crystal & symmetry & system & functional & remark & result \\
\hline
Ti-doped polar orthorhombic Hf$_{0.5}$Zr$_{0.5}$O$_{2}$ (Pca2₁) with Ti on 6.25% of cation sites & - & Hf$_{15}$Zr$_{15}$Ti$_{2}$O$_{64}$ SQS (one configuration), (001) film strained biaxially by +2%, collective polarization reversal with role reversal of polar and spacer layers & PBEsol & not checked against measurements & polarisation switching barrier 6.7 meV per formula unit; E$_{reversed}$ − E$_{initial}$ (dopants fixed in place) -0.4 meV per formula unit; spontaneous polarisation along c, taken as half the switched charge 43.7 μC cm⁻² \\
CuBe & Pm-3m & - & PBEsol + Boltzmann transport with electron-phonon scattering & the same calculation in r2SCAN missed its lab check on Hall coefficients for a constant mean free path & 295 K ordinary Hall coeff. (low field, − for electrons, + for holes) 0.366 ×10⁻¹⁰ m³/C; Hall mobility limited by electron-phonon scattering at T = 295 K 9.2 cm²/Vs \\